| compound | symmetry | functional | result |
|---|---|---|---|
| Nb$_{4}$V$_{2}$Zn$_{3}$C$_{3}$ | C2/c | r2SCAN | average Bader volume of Nb 14.0 Å^3; average Bader volume of V 9.9 Å^3; average Bader volume of Zn 17.9 Å^3; average Bader volume of C 11.0 Å^3 |
| C$_{17}$H$_{13}$CuIN$_{3}$S | P$\bar{1}$ | r2SCAN+rVV10 | average Bader volume of N 13.1 Å^3; average Bader volume of H 6.6 Å^3; average Bader volume of Cu 15.3 Å^3; average Bader volume of C 10.6 Å^3; average Bader volume of S 30.2 Å^3; average Bader volume of I 53.7 Å^3 |
| Pd7Pt2Ga2 | Imm2 | r2SCAN | average Bader volume of Pd 15.6 Å^3; average Bader volume of Pt 17.7 Å^3; average Bader volume of Ga 11.1 Å^3 |
| In$_{2}$GaAlS$_{4}$ | I$\bar{4}$ | r2SCAN+rVV10 | average Bader volume of In 27.8 Å^3; average Bader volume of Ga 12.6 Å^3; average Bader volume of Al 5.4 Å^3; average Bader volume of S 29.8 Å^3 |
| NiHfTeO6 | P-31c | r2SCAN+U | average Bader volume of Ni 9.9 Å^3; average Bader volume of Hf 10.0 Å^3; average Bader volume of Te 8.4 Å^3; average Bader volume of O 12.8 Å^3 |
| Ba$_{2}$Pt$_{4}$Sb$_{3}$As | P$\bar{4}$m2 | r2SCAN | average Bader volume of Ba 24.8 Å^3; average Bader volume of Pt 24.5 Å^3; average Bader volume of Sb 22.6 Å^3; average Bader volume of As 20.1 Å^3 |
| LaZnSi | I-4m2 | r2SCAN | average Bader volume of La 23.3 Å^3; average Bader volume of Zn 20.0 Å^3; average Bader volume of Si 23.9 Å^3 |
| Zr$_{3}$RhS | Cmcm | r2SCAN | average Bader volume of Zr 16.4 Å^3; average Bader volume of Rh 27.6 Å^3; average Bader volume of S 21.2 Å^3 |
| Ba$_{3}$AgUS$_{6}$ | R$\bar{3}$c | r2SCAN+rVV10 | average Bader volume of Ag 22.0 Å^3; average Bader volume of Ba 26.7 Å^3; average Bader volume of U 17.5 Å^3; average Bader volume of S 29.9 Å^3 |
| PtCu$_{2}$ | I4$_{1}$/amd | r2SCAN | average Bader volume of Pt 17.2 Å^3; average Bader volume of Cu 10.6 Å^3 |
| Ni$_{5}$Ga | Cmmm | r2SCAN | average Bader volume of Ni 10.9 Å^3; average Bader volume of Ga 10.9 Å^3 |
| TiMo$_{2}$Ga | Ama2 | r2SCAN | average Bader volume of Ti 10.3 Å^3; average Bader volume of Mo 17.5 Å^3; average Bader volume of Ga 15.8 Å^3 |